DFT results

crystal  space group  case  theory  remark  result
(103)-oriented Mn2CaP2 surface  I4/mmm  terminated by Mn over P  r²SCAN  -  tensile surface stress averaged over directions 1.5 N/m
TiMg3SrN4  I41/a  antisite Ti on the Mg sublattice, 16f site at (0.02, 0.41, 0.06), most favorable growth conditions for the defect  r2SCAN with HSE06 band edges  further charges may be stable  formation energy with Fermi level at valence band top (charge +2) -3.87 eV
Ba3Al3As5  R-3c  Co on Al's site, site 18e at 0.27 0 0.25  r2SCAN+rVV10 with HSE06 band edges  -  unpaired electrons (charge -1) 3; unpaired electrons (charge -2) 2
(101)-oriented MoTaN surface  P4/nmm  terminated by MoN over Ta  r²SCAN  -  tensile surface stress averaged over directions 2.0 N/m